Simulation summary

| compound | symmetry | system | functional | remark | substitutional energy [eV] |
|---|---|---|---|---|---|
| Al$_2$B$_4$N$_5$As | #146 | Zn$_{\mathrm{Al}}$ defect (site 2 of 2), on 1 of 8 sublattice sites | SevenNet-l3i5 (machine-learned potential) | - | 1.69 |
| MgLaZn2In | I-4m2 | Ge substituting for In, 1 in 5 | MACE-MPA-0 (machine-learned potential) | - | -0.06 |
| In$_3$PAsSb | #115 | Mg$_{\mathrm{In}}$ defect (next to 2 As and 2 P), on 1 of 12 sublattice sites | MACE-MPA-0 (machine-learned potential) | - | -0.47 |
| ordered Sn$_{0.25}$Ge$_{0.75}$O$_2$ | #10 | Cl$_{\mathrm{O}}$ defect (site 3 of 4), on 1 of 32 sublattice sites | hybrid DFT (HSE06) | doubtful: it includes the strain energy of another functional's geometry | 5.26 |
| Sc$_4$Pd$_2$CuGa | #166 | Al$_{\mathrm{Ga}}$ defect, on 1 of 4 sublattice sites | r²SCAN+D3(BJ) | - | 0.46 |
| Cr3Si-type Mo$_3$Pt | - | Ni$_{\mathrm{Mo}}$ defect, on 1 of 24 sublattice sites | DFT (r2SCAN) | - | 0.35 |
| Rb$_2$OsF$_2$Br$_4$ | #12 | S$_{\mathrm{F}}$ defect, on 1 of 8 sublattice sites | SevenNet-l3i5 (machine-learned potential) | - | 2.54 |
| Na$_2$AcSbTe$_4$ | #10 | P$_{\mathrm{Te}}$ defect (next to 2 Ac, 3 Na and 1 Sb), on 1 of 16 sublattice sites | r²SCAN+D3(BJ)-ATM | - | 1.87 |
| A15 Mo$_3$Al | - | W$_{\mathrm{Al}}$ defect, on 1 of 8 sublattice sites | DFT (r2SCAN) | - | 1.86 |
| HfAt$_4$ | #2 | Bi$_{\mathrm{Hf}}$ defect, on 1 of 6 sublattice sites | HSE06+D3(BJ) | doubtful: it includes the strain energy of another functional's geometry | 3.21 |
| Zn$_2$OSe | #122 | As$_{\mathrm{Se}}$ defect, on 1 of 8 sublattice sites | hybrid DFT (HSE06) | doubtful: it includes the strain energy of another functional's geometry | 2.31 |
| chalcopyrite cadmium germanium arsenide | #122 | Cu$_{\mathrm{Ge}}$ defect, on 1 of 8 sublattice sites | MS1 | doubtful: it includes the strain energy of another functional's geometry | 1.55 |
| mercury(II) tungstate | #15 | Al$_{\mathrm{Hg}}$ defect, on 1 of 4 sublattice sites | OFR2 | doubtful: it includes the strain energy of another functional's geometry | -3.94 |
| GaPSe4 | P-1 | S substituting for Se (site 2 of 4), 1 in 24 | rVV10 | - | -0.41 |
| FeAl | Pm-3m | Zn substituting for Fe, 1 in 16 | DFT (PBEsol) | - | 0.54 |
| Pb$_6$SSe$_2$Te$_3$ | #1 | Bi$_{\mathrm{Te}}$ defect (site 2 of 3), on 1 of 6 sublattice sites | DFT (PBEsol) | - | 1.41 |